Compound  Symmetry  Case  Theory  Remark  Result
AuPd₆Sb₂  C2/m  neutral Au vacancy, calculated in a cell of 36 atoms  r2SCAN  -  density of states within about 0.4 eV of the Fermi level 0.418 states/eV per atom
LaAu2AgAl2  P-3m1  neutral Ag vacancy, 24-atom cell  PBEsol  doubtful: it relaxed to a cell whose proportions differ from the given one's by over 8%  density of states within about 0.4 eV of the Fermi level 0.532 states/eV per atom
BiIrSr₂O₆  P1̄  -  LDA  not the ground state  density of states within about 0.4 eV of the Fermi level 0.543 states/eV per atom; spin polarisation near the Fermi level -10.88 %; largest spin moment on one atom 0.430 μB
ordered In₀.₇₅Al₀.₂₅P₀.₆₂₅As₀.₃₇₅  P1  substitutional Sn on the P site (site 3 of 5), 1 out of 10  HSE06  doubtful  net spin moment of the cell 0.000 μB; largest spin moment on one atom 0.000 μB
Sn₂Pb₅Se₆Te  P1  neutral Se vacancy (site 6 of 6), 28-atom supercell, elemental reference states  PBEsol  -  formation energy 2.20 eV
(001) Ni₄ScAs₂ surface  P4₂/mnm  thickness t = 5.6 Å  PBEsol  -  surface energy 1.86 J/m²
Cu₂Pt₃Ba  P6/mmm  -  PBEsol  -  density of states within about 0.4 eV of the Fermi level 0.518 states/eV per atom
Cu₅Y₄La  P4/mmm  substitutional Zr on the Y site (site 2 of 2), 1 out of 16  r2SCAN+SOC  doubtful: it includes the strain energy of another functional's geometry  substitution energy 0.33 eV
YMgGe  I4/mmm  substitutional Al on the Ge site, 1 out of 10  r2SCAN  -  substitution energy 1.60 eV
Ta7NbC4  P3m1  Ge substituting for C (site 4 of 4), 1 in 16  LDA  doubtful: it includes the strain energy of another functional's geometry  substitution energy 4.94 eV
ordered AgInS₁.₅Se₀.₅  C2  substitutional Cd on the In site, 1 out of 12  r2SCAN+D4  -  computed widest gap near the Fermi level 0.754 eV; computed gap between filled and empty levels 0.000 eV
Zr2InN  Cmcm  (001) surface, 6.9 Å film  r2SCAN  -  work function 3.47 eV
Ba2SnGe  Amm2  -  MACE-MPA-0 (machine-learned potential)  without LO-TO splitting  highest zone-center phonon 143 cm⁻¹
MgHf2Zr  P4mm  (110) surface, 4.4 Å film  r2SCAN+SOC  -  density of states within about 0.2 eV of the Fermi level 1.078 states/eV per atom
NiAgSe3  -  (010) film, about 12 Å thick (on the ordered crystal's own axes), with Te for the outermost Se  r2SCAN  -  work function 4.95 eV
(100) NbZrN surface  P4/nmm  thickness t = 4.9 Å  HSE06  doubtful: it includes the strain energy of another functional's geometry  surface energy 2.44 J/m²
Sc₄YMgSe₈  R3m  substitutional Cl on the Se site (next to 1 Mg and 3 Sc), 1 out of 16  LDA  -  density of states within about 0.4 eV of the Fermi level 0.562 states/eV per atom
(110) ordered Hf₁.₅Zr₀.₅Co surface  Pmc2₁  thickness t = 11.4 Å  HSE06  doubtful: it includes the strain energy of another functional's geometry  surface energy 2.21 J/m²
Al₂Ag₃Sc  P6₃/mmc  substitutional Nb on the Sc site, 1 out of 6  HSE06  -  density of states within about 0.4 eV of the Fermi level 0.351 states/eV per atom
Al₂InP₂As  P6₃mc  substitutional S on the As site, 1 out of 8  PBEsol  doubtful  substitution energy -0.36 eV
(001) CdTlBr₃ surface  Pnma  thickness t = 15.2 Å  PBEsol  -  electron affinity 3.41 eV
ordered Mg₀.₅Cd₀.₅S₀.₂₅Te₀.₇₅  P1  substitutional As on the Te site (next to 3 Cd and 1 Mg), 1 out of 12  rVV10  doubtful: it includes the strain energy of another functional's geometry  substitution energy 1.40 eV
(100) SnZnTl₂Se₄ surface  I4̄2m  thickness t = 4.0 Å  PBEsol  -  electron affinity 4.42 eV
MoW₂Nb₂Ta  Amm2  -  r2SCAN  -  lattice constant a 3.209 Å; lattice constant b 4.532 Å; lattice constant c 13.82 Å; density 13.72 g/cm³; mean distance to the nearest neighbour 2.759 Å; shortest distance between two atoms 2.726 Å
(110) ordered Hf₀.₈Zr₀.₂C surface  I4/m  thickness t = 15.5 Å  MACE-MPA-0 (machine-learned potential)  -  surface energy 2.85 J/m²
Ag₂MgSiSe₄  I4̄2m  -  optB88-vdW  -  elastic constant C13 47.97 GPa; elastic constant C33 70.68 GPa; elastic constant C44 13.47 GPa; Poisson's ratio (Hill average) 0.398
SrSnS2  Pmn21  (110) surface, 11.7 Å film  optB86b-vdW  -  ionization energy 3.36 eV
Rh₆Ta₇  R3̄m  -  r2SCAN  -  volume 16.0 Å³ per atom
AlZn₃La  I4mm  -  PBEsol  -  density of states within about 0.2 eV of the Fermi level 0.440 states/eV per atom
Sn₈CoCa₂  P4/mmm  neutral Sn antisite on the Ca site, 33-atom supercell, elemental reference states  AM05  doubtful: it includes the strain energy of another functional's geometry  formation energy 2.02 eV
AgNi₂Co₂Nb  Imm2  -  PBEsol  -  mean distance from Ni to its 6 nearest neighbours 2.349 Å
(101̄0) dititanium nitride surface  P3̄1m  thickness t = 11.8 Å  PBEsol  -  surface energy 2.57 J/m²